First-principles data

Ag1 Bi1 Cl2 S1 (#63), conduction electrons by r2SCAN + SOC (remark: The undoped crystal's own electrons and holes change the coefficient by 10 μV/K or more up to 10¹⁸ per cm³ at 900 K, and the second set's often at heavier doping and lower temperature too. Those values hang on the gap, and on giving electrons and holes the same relaxation time. r2SCAN usually makes a gap too narrow. HSE06 gives these bands a gap of 1.55 eV) => Seebeck coefficient at room temperature and a carrier concentration of 1e+18 cm⁻³ -508 μV K⁻¹, Seebeck coefficient at room temperature and a carrier concentration of 1e+19 cm⁻³ -311 μV K⁻¹, Seebeck coefficient at room temperature and a carrier concentration of 1e+20 cm⁻³ -131 μV K⁻¹, Seebeck coefficient at room temperature and a carrier concentration of 1e+21 cm⁻³ -26 μV K⁻¹
elpasolite Cs<sub>2</sub>LiYCl<sub>6</sub> (#225), free holes by r2SCAN + SOC => Seebeck coefficient at room temperature and a carrier concentration of 1e+18 cm⁻³ 729 μV K⁻¹, Seebeck coefficient at room temperature and a carrier concentration of 1e+19 cm⁻³ 531 μV K⁻¹, Seebeck coefficient at room temperature and a carrier concentration of 1e+20 cm⁻³ 335 μV K⁻¹, Seebeck coefficient at room temperature and a carrier concentration of 1e+21 cm⁻³ 147 μV K⁻¹
Bi4 Se3 Te3 (#8), free holes by HSE06 + SOC => Seebeck coefficient at room temperature and a carrier concentration of 1e+18 cm⁻³ 444 μV K⁻¹, Seebeck coefficient at room temperature and a carrier concentration of 1e+19 cm⁻³ 291 μV K⁻¹, Seebeck coefficient at room temperature and a carrier concentration of 1e+20 cm⁻³ 132 μV K⁻¹, Seebeck coefficient at room temperature and a carrier concentration of 1e+21 cm⁻³ 19 μV K⁻¹
M'-LuTaO<sub>4</sub> (#13), conduction electrons by r2SCAN + SOC => Seebeck coefficient at room temperature and a carrier concentration of 1e+18 cm⁻³ -662 μV K⁻¹, Seebeck coefficient at room temperature and a carrier concentration of 1e+19 cm⁻³ -464 μV K⁻¹, Seebeck coefficient at room temperature and a carrier concentration of 1e+20 cm⁻³ -269 μV K⁻¹, Seebeck coefficient at room temperature and a carrier concentration of 1e+21 cm⁻³ -100 μV K⁻¹
Ge(SeO3)2 (P21/c), electrons by r2SCAN + SOC => Seebeck coefficient at room temperature and a carrier concentration of 1e+18 cm⁻³ -501 μV K⁻¹, Seebeck coefficient at room temperature and a carrier concentration of 1e+19 cm⁻³ -305 μV K⁻¹, Seebeck coefficient at room temperature and a carrier concentration of 1e+20 cm⁻³ -129 μV K⁻¹, Seebeck coefficient at room temperature and a carrier concentration of 1e+21 cm⁻³ -36 μV K⁻¹
BaGa2B2O7 (Cmcm), electrons by r2SCAN + SOC => Seebeck coefficient at room temperature and a carrier concentration of 1e+18 cm⁻³ -388 μV K⁻¹, Seebeck coefficient at room temperature and a carrier concentration of 1e+19 cm⁻³ -199 μV K⁻¹, Seebeck coefficient at room temperature and a carrier concentration of 1e+20 cm⁻³ -61 μV K⁻¹
F3 Rh1 (#167), free holes by HSE06 + SOC => Seebeck coefficient at room temperature and a carrier concentration of 1e+18 cm⁻³ 714 μV K⁻¹, Seebeck coefficient at room temperature and a carrier concentration of 1e+19 cm⁻³ 517 μV K⁻¹, Seebeck coefficient at room temperature and a carrier concentration of 1e+20 cm⁻³ 328 μV K⁻¹, Seebeck coefficient at room temperature and a carrier concentration of 1e+21 cm⁻³ 185 μV K⁻¹
orthorhombic LaGaO<sub>3</sub>, free holes by r2SCAN + SOC => Seebeck coefficient at room temperature and a carrier concentration of 1e+18 cm⁻³ 767 μV K⁻¹, Seebeck coefficient at room temperature and a carrier concentration of 1e+19 cm⁻³ 569 μV K⁻¹, Seebeck coefficient at room temperature and a carrier concentration of 1e+20 cm⁻³ 373 μV K⁻¹, Seebeck coefficient at room temperature and a carrier concentration of 1e+21 cm⁻³ 189 μV K⁻¹
Ag2 Hf1 O8 P2 (#147), conduction electrons by r2SCAN + SOC => Seebeck coefficient at room temperature and a carrier concentration of 1e+18 cm⁻³ -428 μV K⁻¹, Seebeck coefficient at room temperature and a carrier concentration of 1e+19 cm⁻³ -236 μV K⁻¹, Seebeck coefficient at room temperature and a carrier concentration of 1e+20 cm⁻³ -82 μV K⁻¹, Seebeck coefficient at room temperature and a carrier concentration of 1e+21 cm⁻³ -17 μV K⁻¹
Te (R-3), holes by HSE06 + SOC => Seebeck coefficient at room temperature and a carrier concentration of 1e+18 cm⁻³ 542 μV K⁻¹, Seebeck coefficient at room temperature and a carrier concentration of 1e+19 cm⁻³ 348 μV K⁻¹, Seebeck coefficient at room temperature and a carrier concentration of 1e+20 cm⁻³ 182 μV K⁻¹, Seebeck coefficient at room temperature and a carrier concentration of 1e+21 cm⁻³ 72 μV K⁻¹
zircon-type ErVO<sub>4</sub>, conduction electrons by r2SCAN + SOC => Seebeck coefficient at room temperature and a carrier concentration of 1e+18 cm⁻³ -517 μV K⁻¹, Seebeck coefficient at room temperature and a carrier concentration of 1e+19 cm⁻³ -321 μV K⁻¹, Seebeck coefficient at room temperature and a carrier concentration of 1e+20 cm⁻³ -141 μV K⁻¹, Seebeck coefficient at room temperature and a carrier concentration of 1e+21 cm⁻³ -38 μV K⁻¹
As2 Cu1 Sb1 (#122), free holes by r2SCAN + SOC (remark: The undoped crystal's own electrons and holes change the coefficient by 10 μV/K or more up to 10²⁰ per cm³ at 300 K, up to 10²⁰ at 600 K and up to 10²¹ at 900 K, and the second set's often at heavier doping and lower temperature too. Those values hang on the overlap, and on giving electrons and holes the same relaxation time. r2SCAN can close a real gap. HSE06 gives these bands no gap) => Seebeck coefficient at room temperature and a carrier concentration of 1e+18 cm⁻³ 2 μV K⁻¹, Seebeck coefficient at room temperature and a carrier concentration of 1e+19 cm⁻³ 4 μV K⁻¹, Seebeck coefficient at room temperature and a carrier concentration of 1e+20 cm⁻³ 15 μV K⁻¹, Seebeck coefficient at room temperature and a carrier concentration of 1e+21 cm⁻³ 29 μV K⁻¹
Cd2 O7 Ta2 (#227), conduction electrons by HSE06 + SOC => Seebeck coefficient at room temperature and a carrier concentration of 1e+18 cm⁻³ -360 μV K⁻¹, Seebeck coefficient at room temperature and a carrier concentration of 1e+19 cm⁻³ -174 μV K⁻¹, Seebeck coefficient at room temperature and a carrier concentration of 1e+20 cm⁻³ -50 μV K⁻¹
Sr4PdO6 (R-3c), electrons by r2SCAN + SOC => Seebeck coefficient at room temperature and a carrier concentration of 1e+18 cm⁻³ -737 μV K⁻¹, Seebeck coefficient at room temperature and a carrier concentration of 1e+19 cm⁻³ -538 μV K⁻¹, Seebeck coefficient at room temperature and a carrier concentration of 1e+20 cm⁻³ -342 μV K⁻¹, Seebeck coefficient at room temperature and a carrier concentration of 1e+21 cm⁻³ -158 μV K⁻¹
C<sub>14</sub>H<sub>18</sub>CdO<sub>12</sub>S<sub>2</sub> (#2), free holes by r2SCAN + SOC (remark: The holes are so heavy that they may hop rather than move in bands, which the calculation assumes) => Seebeck coefficient at room temperature and a carrier concentration of 1e+18 cm⁻³ 675 μV K⁻¹, Seebeck coefficient at room temperature and a carrier concentration of 1e+19 cm⁻³ 477 μV K⁻¹, Seebeck coefficient at room temperature and a carrier concentration of 1e+20 cm⁻³ 282 μV K⁻¹, Seebeck coefficient at room temperature and a carrier concentration of 1e+21 cm⁻³ 108 μV K⁻¹
BaSr2CaSb2O (I4mm), electrons by HSE06 + SOC => Seebeck coefficient at room temperature and a carrier concentration of 1e+18 cm⁻³ -342 μV K⁻¹, Seebeck coefficient at room temperature and a carrier concentration of 1e+19 cm⁻³ -160 μV K⁻¹, Seebeck coefficient at room temperature and a carrier concentration of 1e+20 cm⁻³ -48 μV K⁻¹